ωB97X-D3(BJ) gives the gas-phase oxidative addition Rh(MeCp) + GeH4 → RhH(GeH3)(MeCp) (remark: a species has a lower, rearranged form; a species has a lower isomer) a Hirshfeld charge on the Rh in the product of 0.24 e.
r2SCAN ΔSCF on r2SCAN+rVV10 geometries gives a C atom (bonded to 2 C and N) of intact adsorbed aniline on bare Cu2O(111) (coverage 0.81 per nm²) (remark: its lab check passed, but had no case like this; another termination may be more stable; the surface is metastable, as it has a lower form; includes a rearrangement of the slab; less sure, as electrons probably drifted into a level that the hole pulls down) a core-level C 1s binding energy (from the vacuum level of the adsorbate-free surface, calibrated to one measured line) of 291.13 eV.